Calculated properties

[r²SCAN+rVV10] Ba2Ge2Te5 [Pna21]: E_hull = 0.0 meV atom⁻¹, cohesive energy = 3.82 eV atom⁻¹, D_calc = 5.69 g/cm3, formation energy per atom including spin-orbit coupling = -1.023 eV atom⁻¹; vs experimental value: density = 5.755 g/cm³ (orthorhombic, X-ray density)